First-principles data

Q: What does vdW-DF2 give for B2H6 adsorbed on Ir(111), with a quarter layer of O in fcc hollows (2×2) (coverage 0.98 per nm², reacted: split into B2H4 (on Ir and O) and 2 × H (on Ir), 2 B-H bonds opened) (remark: not checked against measurements; other products may be lower)?
A: The reactive adsorption energy E_ads vs. gas-phase adsorbate (more negative = stronger binding) is -1.03 eV.

Task: estimate the harmonic transition-state theory on rev-vdW-DF2 result for the reaction Al(C2H5)F2(a) → Al(C2H5)F(a) + F(a) on Al-terminated γ-TiAl(110) (remark: this method missed its lab check on barriers).
Answer: log10 of the rate constant of the forward reaction in s⁻¹ at 200 °C 6.8, log10 of the rate constant of the forward reaction in s⁻¹ at 300 °C 7.9, log10 of the rate constant of the forward reaction in s⁻¹ at 400 °C 8.7, log10 kb (s⁻¹ per site, unit coverages) at 300 °C 11.2 and log10 γ at 300 °C, γ = reaction probability per gas-surface collision 0.0

Q: What does r²SCAN+rVV10 give for the reaction O(surface) + Br2(g) → 2 Br(surface) + 1/2 O2(g) on anatase TiO2(101) after O-to-Br exchange of 3.4 O atoms/nm² (2 Br per O removed), starting from the clean surface (1.16 nm² surface cell) (remark: not checked against measurements)?
A: The avg. reaction energy, zero to current coverage is 0.51 eV.

Task: estimate the r²SCAN+rVV10 result for the reaction Cl* + H* → HCl(g) (recombinative desorption) at the two atoms of one dimer (Ge-Cl and Ge-H) on otherwise uncovered Si0.75Ge0.25(001)-2×1, commensurate with the silicon lattice at −1.0% strain (2.36 nm² surface cell) (remark: one random arrangement of the alloy).
Answer: d(Cl–H) at the TS (bond formed) 1.45 angstrom, TS bond length of the Ge–H bond that is cleaved 2.02 angstrom, TS bond length of the Ge–Cl bond that is cleaved 2.57 angstrom and lower bound on the size of the imaginary frequency along the reaction coordinate at the TS 213 cm-1

Task: estimate the r²SCAN+rVV10 result for a gain peak (mostly the antisymmetric C-F stretch of CF bonded to C and two F; the lower in wavenumber of 2 such) in the infrared difference spectrum (after less before, reacting groups only, field normal to the surface, 20 cm-1 line width) of the step OH* + CF3COOH → O2CCF3* + H2O on OH-covered monoclinic HfO2(-111) (2.3 terminal OH nm⁻², 2.3 bridging OH nm⁻²) (cell area 1.3 nm²) (remark: not checked against measurements; the product may have lower forms).
Answer: IR band strength gained per cell, quoted for a single line with the same peak height 6.3 km/mol

Q: What does binary-encounter-Bethe (BEB) theory on Hartree-Fock orbitals with an ωB97M-V threshold give for gaseous CCl2BrI (name: bromodichloroiodomethane) (remark: not checked against measurements)?
A: The total ionization cross section at an incident electron energy of 10 eV is 0.0566 Å², the total ionization cross section at an incident electron energy of 12 eV is 0.774 Å², the total ionization cross section at an incident electron energy of 15 eV is 3.11 Å², the total ionization cross section at an incident electron energy of 20 eV is 7.07 Å², the total ionization cross section at an incident electron energy of 30 eV is 12.2 Å² and the total ionization cross section at an incident electron energy of 50 eV is 15.9 Å².

Q: What does HSE give for polar orthorhombic (Pca21) HfO2 with Gd on 3.12% of the cation sites and Ta on 3.12% of the cation sites (fully relaxed, single Hf30GdTaO64 SQS) (remark: not checked against measurements)?
A: The ε∞ (mean) is 4.43.

Q: What does r²SCAN+rVV10//rev-vdW-DF2 give for the elementary step *IrF6 + *Al → *IrF5 + *AlF on the Al–Ir-terminated (110) surface of IrAl (remark: this method puts whole depositions too far uphill; the surface itself rearranges)?
A: The ΔEr (each adsorbed species calculated separately) is -3.68 eV.

Task: estimate the r²SCAN+rVV10//rev-vdW-DF2 result for the surface dissociation step C2H4* + * → CH2CH* + H* on Al/Sc-terminated Al3Sc(111) (remark: not checked against measurements).
Answer: ΔEr (each adsorbed species calculated separately) 0.21 eV

Task: estimate the r²SCAN+rVV10 result for H2O adsorbed on a full inhibitor layer of acetic acid (bound by AcOH + OH* → C2H3O2* + H2O; 4.5 per nm²) on hydroxylated m-ZrO2(-111) with 4.5 × 10¹⁴ bridging OH/cm² (1.33 nm² supercell).
Answer: closest O···Zr contact, O of the molecule to Zr of the surface 2.37 angstrom, closest H···O contact, H of the molecule to O of the surface 1.85 angstrom and total Bader charge of the adsorbed molecule 0.02 e

Q: What does binary-encounter-Bethe (BEB) theory on Hartree-Fock orbitals with an ωB97M-V threshold give for gaseous GeCl3(OH) (name: trichloro(hydroxy)germane) (remark: not checked against measurements)?
A: The electron-impact ionization rate constant (Maxwellian EEDF, Te = 2 eV) is 1.2e-16 m³/s, the electron-impact ionization rate constant (Maxwellian EEDF, Te = 3 eV) is 1.5e-15 m³/s, the electron-impact ionization rate constant (Maxwellian EEDF, Te = 5 eV) is 1.3e-14 m³/s and the electron-impact ionization rate constant (Maxwellian EEDF, Te = 10 eV) is 7.9e-14 m³/s.

Q: What does transition-state theory on HSE06-D3(BJ)//r²SCAN+rVV10 give for the reaction O-H* + MoCl5 → O-MoCl4* + HCl at a full inhibitor layer of 2,2,6,6-tetramethyl-3,5-heptanedione (enol) (bound by Hthd + OH* → C11H19O2* + H2O; 1.4 per nm²) on amorphous SiO2 with 4.1 OH per nm² (1.45 nm² cell, gas at 10 Pa) (remark: not checked against measurements; one patch of a glass that a learned potential made; the reference layer relaxed to a lower form; the slab has a lower form; with estimated vibrations)?
A: The Arrhenius activation energy of the reaction from the adsorbed state at 400 °C is 1.04 eV, the log10 of the forward rate constant from the adsorbed state (s⁻¹) at 400 °C is 3.4, the common logarithm of the rate coefficient for the reverse process (per second) at 400 °C is 10.2 and the log10 of the reaction probability per surface collision at 400 °C is -8.2.

Task: estimate the r²SCAN result for an In atom (bonded to 6 O; 3.24 Å from the defect) at interstitial H (charge -1; as H on metal; nearest metals Ga at 1.6 Å, Ga at 2.0 Å, Ga at 2.8 Å, In at 3.2 Å and In at 3.2 Å) in amorphous indium-gallium oxide (1:1 In:Ga) (remark: not checked against measurements; a learned potential made the glass; usually not the lowest form at this charge; without the cell's charged background, about 0.2 eV higher per unit of positive charge; with the core hole its sign may differ).
Answer: ΔEB(In 1s, initial state) with respect to the pristine-film In average 0.18 eV and initial-state ΔBE(In 1s) vs. the same atom without the defect -0.04 eV

Q: What does CCSD(T)//ωB97X-D3(BJ) give for the gas-phase dissociation MgCl(NHMe) → MgCl + NHMe (remark: not checked against measurements)?
A: The bond strength (BDE, 0 K) is 3.21 eV.

Q: What does r²SCAN+rVV10 give for ZB Al0.83Sc0.17N containing 4.17% yttrium (cation basis) (fully relaxed, single Al38Sc8Y2N48 SQS) (remark: not checked against measurements)?
A: The ΔE relative to wurtzite is 83.5 meV per formula unit.

Task: estimate the HSE06 at r²SCAN's lattice result for H_i–O_i in ordered Hf0.5Zr0.5O2 (space group Pc) (polar orthorhombic phase, Hf and Zr in alternate (001) planes, charge +1, at a 3-fold site of O, C1 symmetry, local vibrational mode: the 2nd highest of 4, mainly a stretch of O-O) (remark: its lab check passed, but had no case like this).
Answer: harmonic wavenumber 1066 cm-1

Q: What does binary-encounter-Bethe (BEB) theory on Hartree-Fock orbitals with an ωB97M-V threshold give for gaseous Ir(hfac)(CO) (name: carbonyl(hexafluoroacetylacetonato)iridium) (remark: not checked against measurements; Hartree-Fock's electronic state may differ from DFT's)?
A: The electron-impact ionization rate constant (Maxwellian EEDF, Te = 2 eV) is 4.7e-16 m³/s, the electron-impact ionization rate constant (Maxwellian EEDF, Te = 3 eV) is 3.3e-15 m³/s, the electron-impact ionization rate constant (Maxwellian EEDF, Te = 5 eV) is 2.1e-14 m³/s and the electron-impact ionization rate constant (Maxwellian EEDF, Te = 10 eV) is 1.2e-13 m³/s.

Q: What does r²SCAN with spin–orbit coupling + Boltzmann transport give for AlNbRu2 (space group Fm-3m) (remark: the same calculation in r2SCAN missed its lab check; it has a gap in HSE06, so may be no metal)?
A: The intrinsic (phonon-limited) resistivity ρ at 295 K is 49.3 μΩ-cm, the intrinsic (phonon-limited) resistivity ρ at 373 K is 59.5 μΩ-cm and the intrinsic (phonon-limited) resistivity ρ at 673 K is 85.4 μΩ-cm.

Q: What does r²SCAN give for an O atom (neighbours Ga at 1.82 Å (which has 3 O), Zn at 1.89 Å (4 O), Zn at 1.91 Å (4 O); 2.72 Å from the defect) at an O vacancy (charge +1; the missing O was bonded to 1 Ga and 3 Zn; nearest metals Ga at 1.8 Å, Zn at 1.9 Å, Zn at 2.3 Å, Zn at 2.7 Å and Zn at 3.0 Å) in amorphous oxide with a metal composition of In:Ga:Zn = 1:3:6 (remark: not checked against measurements; a learned potential made the glass; this form is never the stable one in HSE06)?
A: The Fermi contact coupling A_iso of ¹⁷O is -44.3 MHz, the smallest-magnitude principal component of the oxygen-17 hyperfine interaction is -31.1 MHz, the ¹⁷O hyperfine principal value (intermediate in magnitude) is -31.2 MHz and the ¹⁷O hyperfine coupling Azz (largest-magnitude principal value) is -70.5 MHz.

Q: What does r²SCAN+rVV10 give for one Al atom on free-standing pristine monolayer h-BN (where it lands, in a periodic sheet of 72 atoms)?
A: The highest occupied eigenvalue aligned to the electrostatic vacuum potential on the atom's side is -3.16 eV and the lowest unoccupied level relative to vacuum on the atom side is -2.43 eV.

Task: estimate the r²SCAN ΔSCF result for a Zn atom (neighbours O at 1.90, 1.90 and 1.92 Å; nearest metal Zn at 2.91 Å; 2.17 Å from the defect) at an O vacancy (charge +2; the missing O was bonded to 2 In and 2 Zn; nearest metals In at 1.8 Å, Zn at 2.2 Å, Zn at 2.5 Å, In at 2.9 Å and Zn at 3.2 Å) in amorphous indium-zinc oxide (1:5 In:Zn) (remark: not checked against measurements; a learned potential made the glass; without the cell's charged background, about 0.2 eV higher per unit of positive charge).
Answer: ΔEB(Zn 2p) with respect to the pristine-film Zn average 0.76 eV

Task: estimate the r²SCAN+rVV10 result for Ti adatom on free-standing 1H-MoSe2 monolayer with a MoSe_6 vacancy, one Mo removed with all six nearest Se (as adsorbed).
Answer: atoms-in-molecules (AIM) charge on Ti 1.44 e, μ_Ti (Hirshfeld) 0.06 Bohr magnetons, total magnetization 2 Bohr magnetons, minimum Ti–Se distance 2.56 angstrom and minimum Ti–Mo distance 3.02 angstrom

Q: What does PBEsol ΔSCF on r²SCAN+rVV10 geometries give for a surface Rh atom (bonded to 9 Rh, and to F of the adsorbate; level with the adsorbate-free surface's top heavy atom; one of 6 alike) beside reacted XeF2 (split into Xe (on Rh) and 2 × F (on Rh)) on clean Rh(111) surface (adsorbed at an areal density of 1.01/nm²) (remark: its lab check passed, but had no case like this; other products may be lower)?
A: The Rh 3d5/2 binding energy (referenced to the Fermi level, calibrated to one measured line) is 306.84 eV and the ΔEB(Rh 3d5/2) relative to the substrate line is -0.38 eV.

Task: estimate the CCSD(T)//ωB97X-D3(BJ) result for the gas-phase dissociative electron attachment e⁻ + SbMe2(NCO) → SbMe(NCO) + CH3⁻ (remark: not checked against measurements).
Answer: Eth (thermochemical, 0 K) 2.47 eV